First-principles data

TaCuAu4 [No. 123]; DFT-r2SCAN; Cu NQCC (absolute value): 4.33 MHz; Cu NQR frequency ν_NQR (highest line): 2.17 MHz
La2ZnSi3 [No. 187]; DFT-r2SCAN; Zn NQCC (absolute value): 15.6 MHz; Zn NQR frequency ν_NQR (highest line): 4.69 MHz
Co-1212 (Sr2YCu2CoO7); r2SCAN+U; Co NQCC (absolute value): 82.1 MHz; Co NQR frequency ν_NQR (highest line): 17.0 MHz
lithium aluminum disulfide [No. 33]; DFT-r2SCAN; Al NQCC (absolute value): 0.596 MHz; Al NQR frequency ν_NQR (highest line): 0.173 MHz